DFT results

crystal, system, method, remark, result
"Ru(0001)-p(2×2)-O (θ = 1/4, hcp sites)", "Ru atom (in O2Ru; bonded to 2 O, and to 2 Ru of the surface) of reacted RuO4 (split into O2Ru (on Ru) and 2 × O (on Ru)), adsorbed at an areal density of 0.99/nm²", r²SCAN ΔSCF on r²SCAN+rVV10 geometries, "its lab check passed, but had no case like this; other products may be lower; less sure for a transition metal in a compound", "core-level Ru 3d5/2 binding energy (from the Fermi level, calibrated to one measured line) 281.24 eV; core-level Ru 3d5/2 binding-energy shift (relative to the substrate's own line) 1.25 eV; initial-state part of the Ru 3d5/2 shift (relative to the substrate's own line) 1.10 eV; final-state (screening) part of the Ru 3d5/2 shift (relative to the substrate's own line) 0.15 eV"
clean RuAl(110) surface, "surface Ru atom (bonded to H, 6 Al and 4 Ru; level with the adsorbate-free surface's top heavy atom) beside intact adsorbed SiH3(NiPr2), adsorbed at an areal density of 1.00/nm²", RPBE ΔSCF on r²SCAN+rVV10 geometries, "its lab check passed, but had no case like this; its calibration, in a metal, may not carry over; at best metastable, as a reacted form is lower", "core-level Ru 3d5/2 binding energy (from the Fermi level, calibrated to one measured line) 278.65 eV"